Simulation summary

Hf2CN (space group R-3m), +0.5% uniaxial strain along [100] / CHGNet 0.3.0 (machine-learned potential) / volume per atom 12.1 Å³/atom
CuNi2O3 (space group I4/mmm) / GGA-PBE / density of states within about 0.2 eV of the Fermi energy 0.548 states/eV per atom / spin polarisation of the electronic states near the Fermi level 33.50 % / highest spin moment of any atom 1.363 Bohr magnetons
ClH2LiO (space group Cmcm) / GGA-PBE / electron effective mass 0.47 m₀
CdMg3S2Se2 (space group Cmm2) / r²SCAN+D3(BJ) / calculated band gap 2.81 eV